Relaxed structures from a DFT study of In on Ga's site at the Ga core of the Lomer edge dislocation in GaP (F-43m)

They can include metastable forms and reference structures, such as a clean host or a free molecule. Learned potentials proposed many of the starting structures, and made any amorphous part.

The defect in the dipole's cell (Ga279InP280, charge +2), relaxed in r2SCAN:
560
Lattice="19.1433 -19.3605 -1.9294 19.1434 19.3605 1.9258 0 0 15.4207" pbc="T T T"
Ga 19.169 -17.3 -0.001
P 17.366 -15.867 -0.002
P 21.188 -15.917 -0.002
Ga 19.661 -11.773 -0.002
Ga 23.497 -11.801 -0.002
Ga 15.913 -11.674 -0.002
Ga 12.149 -11.512 -0.002
P 25.493 -10.452 -0.002
P 21.596 -10.389 -0.002
P 10.207 -10.26 -0.002
P 14.079 -10.265 -0.002
P 17.823 -10.34 -0.002
Ga 8.269 -6.457 0.003
Ga 12.139 -6.449 0
Ga 15.895 -6.33 0.004
Ga 19.606 -6.229 -0.002
Ga 23.457 -6.209 -0.002
Ga 27.381 -6.122 -0.003
Ga 31.32 -6.122 -0.003
P 10.199 -5.219 0.006
P 6.449 -5.043 0.005
P 13.966 -5.045 0.009
P 17.666 -4.847 -0.001
P 21.474 -4.829 -0.002
P 25.357 -4.769 -0.003
P 33.344 -4.769 -0.003
P 29.35 -4.653 -0.003
Ga 8.41 -1.428 -0.002
Ga 12.006 -1.431 0.044
Ga 5.235 -0.818 -0.001
Ga 15.178 -0.813 0
Ga 1.447 -0.72 0
Ga 18.968 -0.72 -0.001
Ga 22.838 -0.671 -0.002
Ga 35.863 -0.671 -0.004
Ga 26.785 -0.575 -0.003
Ga 31.916 -0.575 -0.003
P 18.785 -18.644 1.926
Ga 17.585 -14.508 1.926
Ga 21.399 -14.549 1.926
P 23.408 -13.199 1.925
P 19.545 -13.14 1.925
P 15.838 -12.996 1.926
Ga 10.207 -8.979 1.927
Ga 14.077 -8.981 1.929
Ga 17.835 -9.006 1.927
Ga 21.606 -9 1.925
Ga 25.488 -9.02 1.926
Ga 29.35 -9.023 1.926
P 8.266 -7.725 1.934
P 12.145 -7.719 1.932
P 15.954 -7.637 1.93
P 19.695 -7.594 1.926
P 23.533 -7.612 1.925
P 27.418 -7.558 1.925
Ga 10.206 -3.954 1.913
Ga 6.532 -3.752 1.94
Ga 13.888 -3.756 1.946
Ga 17.488 -3.498 1.93
Ga 21.296 -3.456 1.926
Ga 25.227 -3.372 1.925
Ga 33.474 -3.372 1.925
Ga 29.351 -3.222 1.925
P 4.909 -2.135 1.941
P 15.507 -2.134 1.94
P 19.29 -2.065 1.928
P 23.147 -2.032 1.926
P 35.554 -2.031 1.925
P 27.153 -1.926 1.925
P 31.548 -1.926 1.925
Ga 3.89 2.023 1.937
Ga 16.526 2.025 1.937
Ga 20.39 2.061 1.927
Ga 24.175 2.118 1.926
Ga 34.527 2.119 1.924
Ga 27.701 2.574 1.925
Ga 31.001 2.574 1.925
P 10.209 3.014 1.936
P 6.002 3.339 1.927
P 14.417 3.345 1.929
P 18.372 3.446 1.927
P 22.193 3.493 1.926
P 25.758 3.77 1.925
P 32.945 3.771 1.924
P 29.351 4.121 1.924
Ga 8.272 7.431 1.929
Ga 12.144 7.433 1.93
Ga 16.065 7.568 1.931
Ga 19.899 7.589 1.926
Ga 23.646 7.685 1.925
Ga 27.41 7.848 1.925
P 10.207 8.893 1.928
P 14.066 8.911 1.928
P 17.966 8.977 1.928
P 21.736 9.022 1.925
P 25.478 9.094 1.924
Ga 23.663 13.033 1.928
Ga 19.951 13.132 1.926
Ga 16.101 13.152 1.927
P 18.083 14.533 1.926
P 21.891 14.514 1.927
P 8.465 -2.475 2.006
P 11.954 -2.486 2.037
Ga 7.886 1.868 1.972
Ga 12.537 1.871 1.972
Ga 19.167 -17.299 3.854
P 17.365 -15.867 3.853
P 21.184 -15.917 3.853
Ga 19.662 -11.775 3.853
Ga 23.497 -11.8 3.852
Ga 15.913 -11.676 3.854
Ga 12.148 -11.514 3.854
P 25.493 -10.451 3.853
P 21.596 -10.389 3.852
P 10.207 -10.262 3.855
P 14.08 -10.267 3.856
P 17.825 -10.343 3.853
Ga 8.288 -6.436 3.858
Ga 12.123 -6.432 3.858
Ga 15.891 -6.325 3.857
Ga 19.605 -6.228 3.855
Ga 23.456 -6.208 3.853
Ga 27.381 -6.122 3.853
Ga 31.321 -6.121 3.853
P 10.204 -5.178 3.865
P 6.455 -5.04 3.867
P 13.963 -5.044 3.872
P 17.665 -4.846 3.858
P 21.473 -4.828 3.854
P 25.357 -4.769 3.853
P 33.345 -4.768 3.853
P 29.351 -4.653 3.853
Ga 8.998 -1.144 3.908
Ga 11.414 -1.141 3.91
Ga 5.308 -0.784 3.867
Ga 15.107 -0.784 3.867
Ga 1.459 -0.713 3.857
Ga 18.955 -0.713 3.856
Ga 22.836 -0.67 3.854
Ga 35.866 -0.669 3.852
Ga 26.784 -0.575 3.853
Ga 31.917 -0.575 3.852
P 7.414 0.528 3.866
P 13.001 0.529 3.867
P 3.514 0.673 3.857
P 16.9 0.674 3.856
P 20.773 0.716 3.854
P 24.658 0.786 3.853
P 34.044 0.787 3.851
P 28.231 1.295 3.852
P 30.471 1.296 3.852
Ga 10.209 4.484 3.87
Ga 6.156 4.728 3.859
Ga 14.262 4.731 3.86
Ga 18.16 4.813 3.855
Ga 21.974 4.851 3.853
Ga 25.658 5.09 3.852
Ga 33.044 5.09 3.852
Ga 29.351 5.365 3.852
P 8.248 5.983 3.857
P 12.168 5.984 3.857
P 16.152 6.166 3.854
P 20.015 6.222 3.853
P 23.721 6.363 3.852
P 27.417 6.569 3.852
P 31.285 6.57 3.852
Ga 14.07 10.343 3.855
Ga 17.956 10.366 3.854
Ga 21.724 10.357 3.854
Ga 25.478 10.375 3.856
P 23.605 11.726 3.856
P 12.14 11.803 3.854
P 16.025 11.751 3.854
P 19.865 11.77 3.854
Ga 18.263 15.905 3.854
Ga 22.071 15.863 3.857
P 20.269 17.296 3.855
P 18.784 -18.645 5.781
Ga 17.584 -14.508 5.781
Ga 21.397 -14.548 5.78
P 23.405 -13.196 5.779
P 19.543 -13.139 5.781
P 15.837 -12.996 5.782
Ga 10.207 -8.975 5.783
Ga 14.073 -8.976 5.782
Ga 17.835 -9.006 5.78
Ga 21.605 -9 5.78
Ga 25.487 -9.019 5.78
Ga 29.351 -9.023 5.78
P 8.268 -7.72 5.782
P 12.142 -7.713 5.785
P 15.955 -7.638 5.781
P 19.695 -7.594 5.782
P 23.533 -7.611 5.78
P 27.418 -7.558 5.78
Ga 10.204 -3.886 5.788
Ga 6.563 -3.716 5.786
Ga 13.853 -3.715 5.787
Ga 17.478 -3.486 5.784
Ga 21.293 -3.453 5.781
Ga 25.227 -3.371 5.78
Ga 33.474 -3.371 5.78
Ga 29.351 -3.222 5.78
P 8.447 -2.436 5.787
P 11.965 -2.44 5.772
P 4.91 -2.129 5.785
P 15.504 -2.127 5.785
P 19.29 -2.064 5.782
P 23.147 -2.031 5.781
P 35.554 -2.031 5.779
P 27.153 -1.926 5.78
P 31.548 -1.926 5.78
Ga 7.863 1.856 5.795
Ga 12.557 1.858 5.796
Ga 3.884 2.021 5.786
Ga 16.532 2.023 5.785
Ga 20.391 2.061 5.782
Ga 24.176 2.118 5.781
Ga 34.526 2.119 5.779
Ga 27.702 2.574 5.78
Ga 31.001 2.575 5.78
P 10.209 2.999 5.785
P 5.991 3.339 5.783
P 14.427 3.344 5.783
P 18.376 3.446 5.781
P 22.194 3.493 5.781
P 25.758 3.77 5.78
P 32.944 3.771 5.78
P 29.351 4.121 5.78
Ga 8.271 7.431 5.785
Ga 12.145 7.433 5.784
Ga 16.066 7.568 5.778
Ga 19.898 7.588 5.78
Ga 23.644 7.682 5.781
Ga 27.41 7.846 5.78
P 10.207 8.893 5.782
P 14.066 8.912 5.781
P 17.966 8.977 5.779
P 21.735 9.02 5.78
P 25.476 9.089 5.782
Ga 23.67 13.038 5.782
Ga 19.954 13.134 5.783
Ga 16.102 13.153 5.782
P 18.085 14.534 5.782
P 21.894 14.515 5.785
Ga 19.164 -17.3 7.707
P 17.363 -15.866 7.708
P 21.18 -15.915 7.707
Ga 19.66 -11.773 7.709
Ga 23.496 -11.8 7.707
Ga 15.911 -11.673 7.709
Ga 12.148 -11.511 7.71
P 25.492 -10.451 7.707
P 21.595 -10.389 7.708
P 10.207 -10.26 7.71
P 14.078 -10.264 7.71
P 17.823 -10.34 7.71
Ga 8.285 -6.429 7.704
Ga 12.121 -6.419 7.708
Ga 15.887 -6.322 7.703
Ga 19.603 -6.225 7.708
Ga 23.456 -6.208 7.708
Ga 27.381 -6.122 7.708
Ga 31.32 -6.122 7.707
P 10.197 -5.177 7.704
P 6.448 -5.038 7.7
P 13.967 -5.041 7.7
P 17.664 -4.844 7.708
P 21.474 -4.828 7.708
P 25.357 -4.769 7.708
P 33.344 -4.769 7.707
P 29.35 -4.653 7.708
Ga 8.999 -1.177 7.704
Ga 11.421 -1.185 7.678
Ga 5.313 -0.785 7.709
Ga 15.099 -0.78 7.709
Ga 1.459 -0.713 7.71
Ga 18.954 -0.713 7.709
Ga 22.836 -0.669 7.708
Ga 35.865 -0.669 7.707
Ga 26.785 -0.575 7.708
Ga 31.917 -0.575 7.707
P 7.422 0.518 7.707
P 12.99 0.52 7.709
P 3.514 0.67 7.709
P 16.901 0.672 7.708
P 20.774 0.715 7.708
P 24.659 0.786 7.708
P 34.043 0.787 7.707
P 28.231 1.295 7.707
P 30.471 1.296 7.707
Ga 10.209 4.474 7.711
Ga 6.152 4.731 7.708
Ga 14.273 4.748 7.698
Ga 18.164 4.815 7.707
Ga 21.976 4.852 7.709
Ga 25.659 5.09 7.708
Ga 33.044 5.091 7.707
Ga 29.351 5.365 7.708
P 8.248 5.98 7.71
P 12.169 5.984 7.708
P 16.161 6.176 7.703
P 20.018 6.223 7.708
P 23.722 6.364 7.709
P 27.418 6.569 7.708
P 31.284 6.57 7.708
Ga 14.071 10.343 7.709
Ga 17.954 10.363 7.709
Ga 21.725 10.357 7.707
Ga 25.481 10.38 7.707
P 23.605 11.727 7.707
P 12.14 11.803 7.709
P 16.026 11.75 7.709
P 19.864 11.768 7.709
Ga 18.264 15.908 7.709
Ga 22.079 15.875 7.71
P 20.268 17.297 7.709
P 11.979 -2.474 9.548
P 18.771 -18.643 9.636
Ga 17.584 -14.508 9.636
Ga 21.397 -14.549 9.634
P 23.407 -13.198 9.635
P 19.544 -13.139 9.636
P 15.837 -12.996 9.636
Ga 10.207 -8.971 9.635
Ga 14.072 -8.973 9.636
Ga 17.831 -9.001 9.637
Ga 21.605 -9 9.635
Ga 25.488 -9.019 9.635
Ga 29.351 -9.024 9.634
P 8.272 -7.71 9.635
P 12.142 -7.709 9.634
P 15.951 -7.63 9.634
P 19.694 -7.593 9.635
P 23.533 -7.612 9.635
P 27.418 -7.559 9.635
Ga 10.204 -3.887 9.622
Ga 6.546 -3.729 9.619
Ga 13.866 -3.729 9.618
Ga 17.482 -3.487 9.633
Ga 21.296 -3.454 9.635
Ga 25.228 -3.372 9.635
Ga 33.472 -3.372 9.635
Ga 29.35 -3.222 9.635
P 8.428 -2.454 9.607
P 4.9 -2.133 9.63
P 15.509 -2.13 9.63
P 19.294 -2.064 9.635
P 23.149 -2.032 9.635
P 35.551 -2.031 9.634
P 27.154 -1.926 9.635
P 31.546 -1.926 9.635
Ga 7.85 1.855 9.619
Ga 12.582 1.891 9.605
Ga 3.877 2.021 9.633
Ga 16.539 2.026 9.631
Ga 20.395 2.061 9.635
Ga 24.178 2.118 9.636
Ga 34.525 2.119 9.634
Ga 27.702 2.574 9.635
Ga 31.001 2.575 9.635
P 10.212 2.997 9.636
P 5.984 3.343 9.633
P 14.446 3.369 9.619
P 18.382 3.448 9.635
P 22.197 3.493 9.636
P 25.759 3.771 9.635
P 32.943 3.771 9.635
P 29.351 4.121 9.635
Ga 8.27 7.431 9.634
Ga 12.147 7.432 9.634
Ga 16.065 7.564 9.636
Ga 19.899 7.588 9.636
Ga 23.647 7.686 9.636
Ga 27.411 7.849 9.636
P 10.208 8.892 9.636
P 14.067 8.911 9.636
P 17.965 8.975 9.637
P 21.736 9.022 9.635
P 25.479 9.096 9.637
Ga 23.67 13.041 9.631
Ga 19.954 13.135 9.635
Ga 16.102 13.153 9.636
P 18.083 14.533 9.636
P 21.891 14.516 9.634
P 6.449 -5.042 11.547
Ga 8.825 -1.165 11.509
In 11.348 -1.021 11.503
Ga 10.211 4.484 11.548
Ga 19.165 -17.3 11.562
P 17.364 -15.866 11.564
P 21.183 -15.915 11.564
Ga 19.661 -11.773 11.564
Ga 23.497 -11.801 11.563
Ga 15.912 -11.674 11.563
Ga 12.148 -11.511 11.564
P 25.493 -10.452 11.563
P 21.596 -10.389 11.563
P 10.207 -10.258 11.563
P 14.079 -10.265 11.562
P 17.823 -10.339 11.564
Ga 8.293 -6.426 11.561
Ga 12.123 -6.427 11.561
Ga 15.887 -6.32 11.562
Ga 19.605 -6.228 11.562
Ga 23.456 -6.209 11.563
Ga 27.381 -6.122 11.563
Ga 31.32 -6.122 11.562
P 10.209 -5.164 11.556
P 13.96 -5.035 11.551
P 17.665 -4.846 11.559
P 21.474 -4.828 11.563
P 25.357 -4.769 11.563
P 33.343 -4.769 11.562
P 29.35 -4.653 11.563
Ga 5.256 -0.79 11.552
Ga 15.149 -0.789 11.553
Ga 1.439 -0.715 11.563
Ga 18.971 -0.712 11.562
Ga 22.842 -0.67 11.563
Ga 35.858 -0.67 11.562
Ga 26.786 -0.575 11.563
Ga 31.915 -0.575 11.562
P 7.326 0.554 11.552
P 3.48 0.677 11.563
P 13.142 0.652 11.553
P 16.928 0.679 11.562
P 20.785 0.717 11.563
P 24.663 0.787 11.564
P 34.038 0.788 11.562
P 28.232 1.295 11.563
P 30.471 1.296 11.563
Ga 6.155 4.729 11.56
Ga 14.265 4.735 11.561
Ga 18.163 4.814 11.563
Ga 21.975 4.852 11.563
Ga 25.659 5.09 11.563
Ga 33.044 5.091 11.563
Ga 29.351 5.365 11.563
P 8.248 5.982 11.562
P 12.17 5.985 11.562
P 16.155 6.168 11.565
P 20.017 6.223 11.564
P 23.722 6.364 11.563
P 27.418 6.57 11.563
P 31.284 6.57 11.563
Ga 14.071 10.342 11.564
Ga 17.954 10.363 11.564
Ga 21.726 10.358 11.562
Ga 25.485 10.386 11.563
P 16.025 11.75 11.564
P 23.606 11.729 11.559
P 12.14 11.802 11.564
P 19.864 11.768 11.562
Ga 18.26 15.906 11.563
Ga 22.072 15.871 11.56
P 20.261 17.295 11.562
P 8.441 -2.499 13.422
Ga 7.872 1.867 13.449
P 18.781 -18.643 13.491
Ga 17.585 -14.508 13.491
Ga 21.399 -14.548 13.491
P 23.409 -13.199 13.491
P 19.545 -13.139 13.491
P 15.838 -12.995 13.491
Ga 10.208 -8.976 13.492
Ga 14.077 -8.978 13.49
Ga 17.832 -9.003 13.491
Ga 21.605 -9 13.491
Ga 25.488 -9.02 13.491
Ga 29.351 -9.024 13.49
P 8.269 -7.717 13.486
P 12.145 -7.715 13.486
P 15.951 -7.63 13.491
P 19.695 -7.594 13.491
P 23.533 -7.612 13.49
P 27.418 -7.559 13.49
Ga 10.206 -3.954 13.52
Ga 6.512 -3.768 13.484
Ga 13.896 -3.764 13.492
Ga 17.491 -3.498 13.488
Ga 21.297 -3.456 13.491
Ga 25.228 -3.372 13.491
Ga 33.472 -3.372 13.49
Ga 29.35 -3.222 13.49
P 11.964 -2.504 13.486
P 4.897 -2.14 13.482
P 15.511 -2.137 13.483
P 19.293 -2.065 13.49
P 23.149 -2.032 13.491
P 35.551 -2.032 13.49
P 27.154 -1.927 13.491
P 31.547 -1.926 13.49
Ga 12.559 1.901 13.465
Ga 3.883 2.023 13.483
Ga 16.533 2.027 13.485
Ga 20.394 2.061 13.49
Ga 24.177 2.118 13.491
Ga 34.526 2.118 13.489
Ga 27.702 2.574 13.49
Ga 31.001 2.575 13.49
P 10.211 3.013 13.48
P 5.995 3.344 13.493
P 14.434 3.368 13.509
P 18.378 3.448 13.493
P 22.195 3.494 13.492
P 25.759 3.771 13.491
P 32.944 3.771 13.49
P 29.351 4.121 13.49
Ga 8.271 7.431 13.49
Ga 12.145 7.432 13.49
Ga 16.064 7.564 13.493
Ga 19.899 7.589 13.492
Ga 23.645 7.685 13.49
Ga 27.411 7.849 13.49
P 10.208 8.892 13.492
P 14.066 8.91 13.492
P 17.965 8.974 13.492
P 21.736 9.022 13.491
P 25.478 9.094 13.489
Ga 23.667 13.035 13.487
Ga 19.952 13.133 13.49
Ga 16.101 13.152 13.492
P 18.083 14.533 13.491
P 21.89 14.513 13.486
P 7.409 0.586 15.421
P 13.005 0.586 15.424
P 3.5 0.686 15.42
P 16.916 0.688 15.421
P 20.777 0.717 15.419
P 24.66 0.786 15.419
P 34.042 0.787 15.417
P 28.232 1.295 15.418
P 30.471 1.295 15.418
Ga 10.209 4.483 15.419
Ga 6.158 4.731 15.421
Ga 14.267 4.748 15.431
Ga 18.162 4.815 15.421
Ga 21.975 4.852 15.419
Ga 25.659 5.09 15.418
Ga 33.044 5.091 15.418
Ga 29.351 5.365 15.418
P 8.25 5.983 15.42
P 12.167 5.986 15.422
P 16.158 6.174 15.426
P 20.016 6.223 15.42
P 23.721 6.364 15.418
P 27.418 6.57 15.418
P 31.285 6.57 15.417
Ga 14.07 10.342 15.42
Ga 17.954 10.362 15.42
Ga 21.725 10.358 15.418
Ga 25.481 10.38 15.415
P 16.025 11.75 15.42
P 23.606 11.729 15.418
P 12.14 11.802 15.42
P 19.864 11.768 15.418
Ga 18.258 15.904 15.419
Ga 22.062 15.86 15.416
P 20.261 17.295 15.417
